r2SCAN+rVV10 predicts that an antipolar Pbca HfO2 (100) slab in vacuum (6 cation layers) (indexed on a 10.0 × 5.2 × 5.0 Å cell, with 1 × (O replaced by NH) on each face per 26 Å² cell) (remark: not checked against measurements) has a diagonal component of the surface stress tensor along the 5.04 Å cell edge (tension positive) of 2.93 N/m, a surface stress τ transverse to the 5.04 Å unit-cell edge (τ > 0 tensile) of 3.39 N/m and a magnitude of the surface shear stress along the 5.04 Å cell edge of 0.01 N/m.
r2SCAN+rVV10 gives a Pca2_1 Hf0.5Zr0.5O2 (101) slab in vacuum (8 cation layers) (polar axis c, Hf and Zr in alternate planes, with 1 × (OH⁻ added on the positive face and H⁺ added on the negative face) per 37 Å² cell) (remark: not checked against measurements) a diagonal component of the surface stress tensor along the 5.04 Å cell edge (tension positive) of 0.67 N/m, a surface stress τ transverse to the 5.04 Å unit-cell edge (τ > 0 tensile) of 5.55 N/m and a magnitude of the surface shear stress along the 5.04 Å cell edge of 1.43 N/m.